rev-vdW-DF2 run on RuCp adsorbed on Ru(0001) finished: net charge of the adsorbed species by Bader analysis = 0.12 e, adsorbate-induced work function change, one adsorbate per 1.02 nm² = -0.83 eV, highest unscaled harmonic adsorbate frequency ω_max = 3163 cm-1
rev-vdW-DF2 run on SiH2 adsorbed on Mo(321) (remark: some starts fell apart, so it may be short-lived) finished: net charge of the adsorbed species by Bader analysis = -0.52 e, adsorbate-induced work function change, one adsorbate per 1.11 nm² = 0.10 eV, highest unscaled harmonic adsorbate frequency ω_max = 2057 cm-1
r2SCAN+rVV10 run on SiMe3(NMe2) adsorbed on amorphous SiO2 with 4.1 OH per nm², coverage 0.69 per nm², intact (remark: one small patch, and a learned potential made the glass; the surface is metastable, as it has a lower form) finished: net charge of the adsorbed species by Bader partitioning = 0.13 e, VL shift upon adsorption = -0.50 eV